Computed values

| formula | case | functional | remark | result |
|---|---|---|---|---|
| CCHCH2CHCCH2CH2CO adsorbed on Pt(111) | - | r²SCAN+rVV10//rev-vdW-DF2 | the same calculation in rev-vdW-DF2 missed its lab check | formation energy E_f with respect to gaseous CH₄, H₂O and H₂ 7.47 eV |
| interstitial O near SiO₂ on the (0001)/(000-1) faces of 4H-SiC, model 3 | 5.6 Å into the 4H-SiC from interface 1, the Si face, (0001), of 4H-SiC against SiO2, bonded to 1 C + 2 Si at charge +2, bonded to 4 Si at charge -2, Fermi level at the VBM of 4H-SiC, against O2 molecules | HSE06 | one site in one model; its depth differs with its charge; not checked against measurements | ΔE_f, charge state +2 0.91 eV; ΔE_f, charge state +1 0.66 eV; ΔE_f, charge state -2 6.30 eV |
| CCCHCHCC adsorbed on Ir(100) | - | RPBE//rev-vdW-DF2 | the same calculation in rev-vdW-DF2 missed its lab check | E_form using CH₄ gas and H₂ gas as references 7.86 eV |
| CH₂CN on Ni/Si-terminated NiSi(111) with 2.6 preadsorbed Ni atoms/nm² | cell cross-section 1.16 nm^2 | r²SCAN+rVV10//rev-vdW-DF2 | the same calculation in rev-vdW-DF2 missed its lab check on clean surfaces | formation energy E_f with respect to gaseous CH₄, NH₃ and H₂ 2.75 eV; coverage-induced change in adsorption energy from the clean surface (positive if weaker) 0.56 eV |
| H interstitial near SiO₂ on both polar faces of Al₀.₂₅Ga₀.₇₅N | at 3.6 Å from interface 2 into amorphous SiO₂ (Al₀.₂₅Ga₀.₇₅N (0001̄), N face, against SiO₂), q = +1: bonded to 1 O, q = -1: bonded to 1 Ga, E_F at the VBM of Al₀.₂₅Ga₀.₇₅N, relative to the isolated H₂ molecule | HSE06 | one site in one model; includes a wider rearrangement of the stack; not checked against measurements | ΔE_f, charge state -1 3.62 eV |
| H_i in a-Sn-Zn-O (Sn:Zn = 2:1) | site-averaged over 6 sites (1 Sn around each), E_F = CBM, vs ½H₂ | HSE06 | a learned potential made the glass; not checked against measurements | E_form at charge -1 (only hydride sites included at charge -1) 1.35 eV |
| CN(ads) on Rh(100) | - | r²SCAN+rVV10//rev-vdW-DF2 | the same calculation in rev-vdW-DF2 missed its lab check | formation energy E_f with respect to gaseous CH₄, NH₃ and H₂ 1.53 eV |
| H at an O vacancy site in amorphous In Sn oxide with In and Sn in the atomic ratio 5:1 | averaged across sites, E_F at the CBM, relative to half the O₂ and half the H₂ energies | HISS | a learned potential made the glass; not checked against measurements; some of its traps are shallow in r2SCAN, and may ionise in a larger cell; at some sites another trap is over 1 eV lower | ΔE_f (charge -1) 5.04 eV |